Simulation summary

Formula; Space group; System; Theory; Remark; Result
tetragonal ReAlPb; P4/nmm; -; LAK; -; electronic density of states near the Fermi level (within about 0.2 eV) 0.536 states/eV per atom
tetragonal MgHfAu4Zn2; P4/mmm; -; HISS; -; electronic density of states near the Fermi level (within about 0.2 eV) 0.286 states/eV per atom
Co4Rh; I4/m; -; r²SCAN; -; "electronic density of states near the Fermi level (within about 0.2 eV) 0.784 states/eV per atom; spin polarization around the Fermi energy -64.01 %; max. atomic spin moment m_s 2.018 Bohr magnetons"
Ga4BP4Sb; R3m; at 6 GPa; HSE; -; electronic density of states near the Fermi level (within about 0.2 eV) 0.078 states/eV per atom
ZrMo2SiC4; P3m1; -1% biaxial strain in the (10-10) plane; r²SCAN; -; "electronic density of states near the Fermi level (within about 0.2 eV) 0.321 states/eV per atom; E_strain 2.354 meV atom⁻¹; average in-plane stress (σ_xx + σ_yy)/2 (tensile > 0) -2.873 GPa"
W5Mo4; I4/mmm; -3% biaxial strain in the (100) plane, other dimensions held; HISS; -; "electronic density of states near the Fermi level (within about 0.2 eV) 0.324 states/eV per atom; E_strain 75.20 meV atom⁻¹; average in-plane stress (σ_xx + σ_yy)/2 (tensile > 0) -27.46 GPa"
tetragonal Ni2AuAg3; P4/mmm; -; OFR2; -; "electronic density of states near the Fermi level (within about 0.2 eV) 0.925 states/eV per atom; spin polarization around the Fermi energy -44.11 %; max. atomic spin moment m_s 0.236 Bohr magnetons"
hexagonal RhCu2; P-62m; -; GGA-PBEsol; -; "electronic density of states near the Fermi level (within about 0.2 eV) 0.981 states/eV per atom; spin polarization around the Fermi energy -1.47 %; VRH shear modulus G 25.94 GPa; Hill Young's modulus E_H 74.49 GPa; elastic tensor component C11 259.1 GPa; elastic tensor component C12 179.2 GPa"
tetragonal MgLa2YN; P4/mmm; -; PBEsol+SOC; -; electronic density of states near the Fermi level (within about 0.2 eV) 1.142 states/eV per atom
Ti7Cr; Cmmm; -; GGA-PBEsol; -; "electronic density of states near the Fermi level (within about 0.2 eV) 1.423 states/eV per atom; VRH shear modulus G 40.27 GPa; Hill Young's modulus E_H 108.8 GPa; Hill-averaged Poisson ratio 0.351; v_L (polycrystal) 5.889 km/s; transverse sound velocity v_t of the polycrystalline aggregate 2.821 km/s"
monoclinic NbW2S4Te2; Cm; at 1.5 gigapascals; HSE06+D3(BJ); -; electronic density of states near the Fermi level (within about 0.2 eV) 0.315 states/eV per atom
tetragonal YNi2GeAs; I4mm; lattice fixed to that of YNi2GeP; GGA-PBEsol; -; electronic density of states near the Fermi level (within about 0.2 eV) 0.430 states/eV per atom
tetragonal Hf2Ag; I4/mmm; lattice fixed to that of Ti2Ag; HSE; -; "electronic density of states near the Fermi level (within about 0.2 eV) 0.370 states/eV per atom; average Fermi velocity 6.203 10⁵ m/s"
hexagonal Ti3Ir2NiAl3; P-62m; +4.5% (0001) biaxial strain; BEEF-vdW; -; "electronic density of states near the Fermi level (within about 0.2 eV) 0.699 states/eV per atom; E_strain 52.81 meV atom⁻¹; average in-plane stress (σ_xx + σ_yy)/2 (tensile > 0) 11.73 GPa"
cubic SrAlO3; Pm-3m; +3% shear, axes [110] and [001]; OFR2; -; "electronic density of states near the Fermi level (within about 0.2 eV) 0.733 states/eV per atom; E_strain 2.214 meV atom⁻¹; shear stress τ 2.254 GPa"
tetragonal GdInAl3; I4mm; -; HSE03; not the ground state; "electronic density of states near the Fermi level (within about 0.2 eV) 0.451 states/eV per atom; spin polarization around the Fermi energy -0.35 %; max. atomic spin moment m_s 7.247 Bohr magnetons"
orthorhombic LaScGe2; Amm2; -; MS-B86bl; -; "electronic density of states near the Fermi level (within about 0.2 eV) 0.726 states/eV per atom; average Fermi velocity 3.057 10⁵ m/s"
tetragonal TiRhAg2; I4/mmm; -; PBEsol+SOC; -; electronic density of states near the Fermi level (within about 0.2 eV) 0.422 states/eV per atom
Ti3Cu; P4/mmm; -; LDA (VWN); -; "electronic density of states near the Fermi level (within about 0.2 eV) 0.932 states/eV per atom; average Fermi velocity 2.113 10⁵ m/s"
tetragonal Os6AlSi; P4/mmm; lattice fixed to that of Ni6AlSi; HSE; -; electronic density of states near the Fermi level (within about 0.2 eV) 0.900 states/eV per atom
cubic IrAu3; Pm-3m; lattice fixed to that of IrPd3; WC; doubtful; electronic density of states near the Fermi level (within about 0.2 eV) 0.749 states/eV per atom
Rh2Ir; Immm; -; r²SCAN+rVV10; -; "electronic density of states near the Fermi level (within about 0.2 eV) 1.066 states/eV per atom; average Fermi velocity 5.076 10⁵ m/s"
monoclinic SiSe2F5; C2/m; -; HSE06+D3(BJ); -; electronic density of states near the Fermi level (within about 0.2 eV) 0.086 states/eV per atom
tetragonal RhAu2Zn3; P4/mmm; lattice fixed to that of RhNi2Zn3; r²SCAN; -; "electronic density of states near the Fermi level (within about 0.2 eV) 0.270 states/eV per atom; polarization-averaged intraband plasma energy 7.374 eV; intraband plasma frequency ω_p (E ∥ ab) 7.623 eV; unscreened plasma frequency along c 6.849 eV; mean ρ_0 × λ over crystal directions 9.157 10⁻¹⁶ Ω m²; product of resistivity and electron mean free path in the ab plane 8.814 10⁻¹⁶ Ω m²"